| formula | case | functional | remark | result |
|---|---|---|---|---|
| SiH₃CH₂CHCH₂* → SiH₂CH₂CHCH₂* + H* on Co/Si-terminated CoSi₂(110) | - | harmonic transition-state theory on RPBE//rev-vdW-DF2 | it probably has a faster way to split; the saddle is mainly another motion than the bond's breaking | log10 of the rate constant of the forward reaction in s⁻¹ at 200 °C 5.0; log10 of the rate constant of the forward reaction in s⁻¹ at 300 °C 6.3; log10 of the rate constant of the forward reaction in s⁻¹ at 400 °C 7.2; log10 of the reverse rate constant in s⁻¹ at 300 °C, per site at unit coverages 3.8; log10 of the reactive sticking coefficient at 300 °C -7.7 |
| Al(N(CH₃)₂)2Cl(ad) → Al(N(CH₃)₂)Cl(ad) + N(CH₃)₂(ad) on RuAl(110) (Al/Ru-terminated) | - | harmonic transition-state theory on RPBE//rev-vdW-DF2 | - | log10 of the rate constant of the forward reaction in s⁻¹ at 200 °C 5.3; log10 of the rate constant of the forward reaction in s⁻¹ at 300 °C 6.6; log10 of the rate constant of the forward reaction in s⁻¹ at 400 °C 7.5; log10 of the reverse rate constant in s⁻¹ at 300 °C, per site at unit coverages 8.0; log10 of the reactive sticking coefficient at 300 °C -3.7 |
| reaction Ru(chd)(CO)3* → Ru(chd)(CO)2* + CO* on Ru(10-15) precovered with 5.9 O per nm² | 1.69 nm² cell, chd: 1,3-cyclohexadiene | harmonic transition-state theory on optB88-vdW//rev-vdW-DF2 | the same calculation in rev-vdW-DF2 missed its lab check on clean surfaces' barriers; a ligand is bound by another atom than usual; the layer rearranges into a higher form than its reference, and a lower one may exist; an adsorbed state may be short-lived; the search may have missed a lower arrangement of the layer; may be too fast, as any rise to the separated fragments isn't counted | log10 of the rate constant of the forward reaction in s⁻¹ at 200 °C 12.1; log10 of the rate constant of the forward reaction in s⁻¹ at 300 °C 12.2; log10 of the rate constant of the forward reaction in s⁻¹ at 400 °C 12.3 |
| surface reaction HCOOH(ads) + F(ads) → HCOO(ads) + HF(ads) on Ir(211) bearing 12.8 preadsorbed F per nm² | periodic surface cell of 1.09 square nanometres | harmonic transition-state theory on rev-vdW-DF2 | this method missed its lab check on clean surfaces' barriers; the layer rearranges into a higher form than its reference, and a lower one may exist | log10 of the forward rate constant in site⁻¹ s⁻¹ at 200 °C and unit coverages 2.3; log10 of the forward rate constant in site⁻¹ s⁻¹ at 300 °C and unit coverages 4.2; log10 of the forward rate constant in site⁻¹ s⁻¹ at 400 °C and unit coverages 5.5 |
| Al(CH₃)₂Cl* → Al(CH₃)Cl* + CH₃* on PF₃-precovered (2.9 nm⁻²) Al/Ir-terminated IrAl(110) | periodic surface cell of 1.02 square nanometres | harmonic transition-state theory on RPBE//rev-vdW-DF2 | a bond is so stretched that an adsorbate may be little more than its pieces; it may split as it lands; the saddle has no imaginary mode on a rigid slab; may be too fast, as any rise to the separated fragments isn't counted | log10 of the rate constant of the forward reaction in s⁻¹ at 200 °C 10.7; log10 of the rate constant of the forward reaction in s⁻¹ at 300 °C 11.1; log10 of the rate constant of the forward reaction in s⁻¹ at 400 °C 11.4 |
| the reaction AlH(iPr-amd)* → AlH* + iPr-amd* on Al-terminated Ni2Al3(10-11) | iPr-amd: N,N'-diisopropylacetamidinate | harmonic transition-state theory on optB88-vdW//rev-vdW-DF2 | the same calculation in rev-vdW-DF2 missed its lab check on barriers | log10 of the rate constant of the forward reaction in s⁻¹ at 200 °C -1.1; log10 of the rate constant of the forward reaction in s⁻¹ at 300 °C 1.5; log10 of the rate constant of the forward reaction in s⁻¹ at 400 °C 3.3; log10 of the reverse rate constant in s⁻¹ at 300 °C, per site at unit coverages -0.4 |
| reaction Al(MeCp)(CH3)2* → Al(MeCp)(CH3)* + CH3* on Al-terminated D023-ZrAl3(110) | - | harmonic transition-state theory on r²SCAN+rVV10//rev-vdW-DF2 | the same calculation in rev-vdW-DF2 missed its lab check on barriers; no saddle was found on the path | log10 of the rate constant of the forward reaction in s⁻¹ at 200 °C 13.0; log10 of the rate constant of the forward reaction in s⁻¹ at 300 °C 13.1; log10 of the rate constant of the forward reaction in s⁻¹ at 400 °C 13.1; log10 of the reverse rate constant in s⁻¹ at 300 °C, per site at unit coverages 11.6; log10 of the reactive sticking coefficient at 300 °C 0.0 |
| the reaction CH3CH(CH3)CH3* → CH3C(CH3)CH3* + H* on Al-terminated NiAl(100) | - | harmonic transition-state theory on RPBE//rev-vdW-DF2 | the reactant is unbound in this method, so this means little | log10 of the rate constant of the forward reaction in s⁻¹ at 200 °C -2.8; log10 of the rate constant of the forward reaction in s⁻¹ at 300 °C -0.2; log10 of the rate constant of the forward reaction in s⁻¹ at 400 °C 1.6 |
| the reaction CH2CHCH* → CHCHCH* + H* on Pt(111) | - | harmonic transition-state theory on r²SCAN+rVV10//rev-vdW-DF2 | the same calculation in rev-vdW-DF2 missed its lab check on barriers | log10 of the rate constant of the forward reaction in s⁻¹ at 200 °C 6.6; log10 of the rate constant of the forward reaction in s⁻¹ at 300 °C 7.8; log10 of the rate constant of the forward reaction in s⁻¹ at 400 °C 8.6; log10 of the reverse rate constant in s⁻¹ at 300 °C, per site at unit coverages 6.4 |
| SiH₂Cl₂* dissociation into SiHCl₂* and H* on Si-terminated Mo₃Si(110) with 8.9 preadsorbed Cl atoms per nm² | periodic surface cell of 1.35 square nanometres | harmonic transition-state theory on optB88-vdW//rev-vdW-DF2 | the same calculation in rev-vdW-DF2 missed its lab check on clean surfaces' barriers; it may split as it lands; the barrier may be too low, as DFT didn't follow the whole path | log10 of the rate constant of the forward reaction in s⁻¹ at 200 °C -10.8; log10 of the rate constant of the forward reaction in s⁻¹ at 300 °C -7.0; log10 of the rate constant of the forward reaction in s⁻¹ at 400 °C -4.4 |
| the reaction Rh(acac)(cod)* → Rh(cyclo[CH2CH2CHCHCH2CHCHCH])(acac)* + H* on Rh(111) precovered with 7.6 O per nm² | 1.57 nm² cell, acac: acetylacetonate, cod: 1,5-cyclooctadiene | harmonic transition-state theory on RPBE//rev-vdW-DF2 | the layer rearranges into a higher form than its reference, and a lower one may exist; the layer has a lower arrangement that the search missed; the search may have missed a lower arrangement of the layer; may be too fast, as any rise to the separated fragments isn't counted; the reactant is unbound in this method, so this means little | log10 of the rate constant of the forward reaction in s⁻¹ at 200 °C -11.4; log10 of the rate constant of the forward reaction in s⁻¹ at 300 °C -7.2; log10 of the rate constant of the forward reaction in s⁻¹ at 400 °C -4.2 |
| reaction Si2H6* → 2 SiH3* on Ru/Si-terminated CsCl-type RuSi(110) precovered with 2.1 tmm per nm² | 0.97 nm² cell, tmm: trimethylenemethane | harmonic transition-state theory on optB88-vdW//rev-vdW-DF2 | the same calculation in rev-vdW-DF2 missed its lab check on clean surfaces' barriers; an adsorbate has partly split; it may split as it lands | log10 of the rate constant of the forward reaction in s⁻¹ at 200 °C 5.1; log10 of the rate constant of the forward reaction in s⁻¹ at 300 °C 6.5; log10 of the rate constant of the forward reaction in s⁻¹ at 400 °C 7.6 |